GGA-PBEsol gives BeZnCdTe3 in Cc, No. 9 a polycrystalline longitudinal elastic wave velocity vl of 3.774 km/s, an aggregate shear-wave velocity VS of 2.042 km/s and a Debye temperature from elastic constants of 224.8 K.